First-principles data

Task: estimate the rVV10 result for NSe2O [P-1] (at 2 GPa).
Answer: lowest optical phonon at the zone centre (negative if imaginary) 44.21 cm⁻¹

Task: estimate the HSE06+D3(BJ) result for 1T-NbSe2 [P-3m1] (-0.75% uniaxial strain along [1-100]).
Answer: lowest optical phonon at the zone centre (negative if imaginary) 160.5 cm⁻¹

Task: estimate the DFT (PBEsol) result for VPd2Au [P4/mmm, No. 123] (-1.5% strain applied along the [100] axis).
Answer: lowest optical phonon at the zone centre (negative if imaginary) 75.37 cm⁻¹

Task: estimate the hybrid DFT (HSE06) result for Sc2TiSiC [P4/mmm] (on the lattice of Sc2TiGaC).
Answer: lowest optical phonon at the zone centre (negative if imaginary) 99.41 cm⁻¹

Task: estimate the DFT (r2SCAN) result for Ta3NbNi2 [Fmm2, No. 42].
Answer: lowest optical phonon at the zone centre (negative if imaginary) 80.65 cm⁻¹

Q: What does DFT (r2SCAN) give for B4PAs2Sb [Pmm2, No. 25]?
A: The lowest optical phonon at the zone centre (negative if imaginary) is 125.8 cm⁻¹, the mean lattice thermal conductivity at 300 K is 215.4 W/(m K) and the mean lattice thermal conductivity at 300 K with a single isotope of each element is 255.2 W/(m K).

Task: estimate the MACE-MPA-0 (machine-learned potential) result for InSbTe2 [P4/mmm].
Answer: lowest optical phonon at the zone centre (negative if imaginary) -60.39 cm⁻¹

Task: estimate the DFT (PBEsol) result for Hf2MnRu [Fm-3m, No. 225] (constrained to the Ta2MnRu lattice).
Answer: lowest optical phonon at the zone centre (negative if imaginary) 180.9 cm⁻¹

Task: estimate the DFT (r2SCAN) result for In2Ga2N3As [P3m1, No. 156].
Answer: lowest optical phonon at the zone centre (negative if imaginary) 50.08 cm⁻¹

Task: estimate the DFT (PBEsol) result for LiInSSe [I2_12_12_1, No. 24].
Answer: lowest optical phonon at the zone centre (negative if imaginary) 70.43 cm⁻¹, mean electronic relative permittivity 5.649 and long-wavelength refractive index (mean over directions) 2.377

Task: estimate the PET-OMat-S (machine-learned potential) result for TiMnGa [I4mm, No. 107] (constrained to the VMnGa lattice).
Answer: lowest optical phonon at the zone centre (negative if imaginary) 224.2 cm⁻¹

Task: estimate the optB88-vdW result for GaAl3As3Sb [P3m1, No. 156].
Answer: lowest optical phonon at the zone centre (negative if imaginary) 50.70 cm⁻¹

Task: estimate the DFT (r2SCAN) result for AgGaTe2 [I-42d] (+2.4% shear strain between [100] and [001]).
Answer: lowest optical phonon at the zone centre (negative if imaginary) 30.27 cm⁻¹

Q: What does DFT (r2SCAN) give for TaRuO4 [Cmmm] (remark: doubtful)?
A: The lowest optical phonon at the zone centre (negative if imaginary) is 53.64 cm⁻¹.

Q: What does rVV10 give for In2Ga2SSe3 [Pm] (-3% biaxial strain in the (001) plane)?
A: The lowest optical phonon at the zone centre (negative if imaginary) is 45.34 cm⁻¹.

Task: estimate the SevenNet-0 (machine-learned potential) result for Ba3GeSn2O9 [P-3m1, No. 164].
Answer: lowest optical phonon at the zone centre (negative if imaginary) 99.99 cm⁻¹